r2SCAN+rVV10 gives IO5V (space group Cc, no. 9) a V 3d PDOS per atom integrated over occupied states of 2.9, a V 3d-band center vs. VBM (occupied states) of -3.23 eV, an I 5p PDOS per atom integrated over occupied states of 2.2, an I 5p-band center vs. VBM (occupied states) of -5.31 eV, an O 2p PDOS per atom integrated over occupied states of 4.8 and an O 2p-band center vs. VBM (occupied states) of -2.44 eV.